Calculated properties

- lone Mo adatom at a square-microfaceted A step on Rh(111): DFT-PBEsol (remark: the adatom is metastable, as it's lower once it enters or rearranges the surface) d(Rh)_min at the bottom of the step 2.39 Å, Bader charge at the step's foot 0.79 e, magnitude of the Hirshfeld spin moment at the step's foot 0.00 Bohr magnetons